DFT results

Q: What does PBEsol on HSE06 geometries give for a Zr–Y defect pair (Zr_Al–Y_Al) in wurtzite AlN (space group P6₃mc, #186) (charge 0, spin 1/2, about Cs symmetry, nucleus: Al with 4 N at 1.84 to 1.90 Å, 5.59 Å from the atom with the most spin, mean of 2 alike) (remark: rough, as it's sensitive to the k-mesh; the isotropic part lacks core polarization)?
A: The ²⁷Al isotropic hyperfine coupling constant is 6.12 MHz and the axial part b of the aluminum-27 hyperfine interaction (A∥ = A_iso + 2b) is 0.27 MHz.

Q: What does DD-PBE0 on HSE06 geometries give for a Zr–La defect pair (Zr_Al–La_Al) in sapphire (Al₂O₃) (charge 0, spin 1/2, about C3 symmetry, nucleus: Al with 6 O at 1.84 to 2.01 Å, 3.56 Å from the atom with the most spin, mean of 3 alike) (remark: the isotropic part lacks core polarization)?
A: The ²⁷Al isotropic hyperfine coupling constant is 3.46 MHz and the axial part b of the aluminum-27 hyperfine interaction (A∥ = A_iso + 2b) is 0.55 MHz.